DFT results

YAl3N4 in Cm, #8, substitutional beryllium on the yttrium site, ordered phase of the alloy by r2SCAN with HSE06 band edges (remark: this method missed its lab check) => most positive thermodynamically stable charge state 1 e, lowest value of q among the stable charge states -1 e
Al8SbAs7 in F-43m, Ge on Sb's site, an ordered alloy by r2SCAN with HSE06 band edges (remark: this method missed its lab check) => most positive thermodynamically stable charge state 0.00 e, lowest value of q among the stable charge states -1 e
zinc-blende aluminium phosphide, manganese at an interstitial site by HSE (remark: a lower state may be missing; this method missed its lab check) => most positive thermodynamically stable charge state 2 e, lowest value of q among the stable charge states 0.00 e
galena (PbS) in Fm-3m, W on Pb's site by DD-RSH-CAM (remark: a charge may not be stable; a further charge may be stable; this method missed its lab check) => most positive thermodynamically stable charge state 4 e